{"compound": "oxygen vacancy with incorporated hydrogen near the interface of amorphous HfO2 on amorphous SiO2, model 2", "system": "in the amorphous HfO2, 1.0 Å away from interface 1", "method": "HISS", "remark": "one site in one model; a metastable level in HSE06; the passivant doesn't stay bonded at the defect; its depth differs with its charge; the same calculation in HSE06 missed its lab check", "transition level above valence band of amorphous HfO2 (+2/+1) [eV]": 2.23}